Calculated properties

At the DFT-r2SCAN level, CrB-type YSi (uniaxial [100] strain of +1.6%, laterally clamped) shows a ⟨dNN⟩ of 2.741 Å, a shortest Si nearest-neighbour distance of 2.501 Å and a longest Si–X distance (X = first-shell neighbor) of 2.501 Å.
According to r²SCAN+rVV10, monoclinic GaGeTe (No. 12) (uniaxial [100] strain of +2.25%, laterally clamped) has a ⟨dNN⟩ of 2.508 Å, a shortest Ge nearest-neighbour distance of 2.429 Å and a longest Ge–X distance (X = first-shell neighbor) of 2.503 Å.